free-standing ($\bar{1}$11) slab of monoclinic (P21/c) ZrO$_2$ with 5 cation layers, HCl coverage of 1 per 44 Å² on each side
functional: r2SCAN+rVV10
remark: not checked against measurements
average bond distance of surface chlorine coordinated by 1 cation: 2.61 Å
mean QTAIM charge of surface chlorine bonded to 1 cation: -0.73 e
⟨M–O⟩ bond length of 3-coordinated surface O atoms: 2.13 Å
mean net Bader charge of surface O coordinated to 3 metal atoms: -1.31 e
⟨M–O⟩ bond length of 4-coordinated surface O atoms: 2.19 Å
mean net Bader charge of surface O coordinated to 4 metal atoms: -1.35 e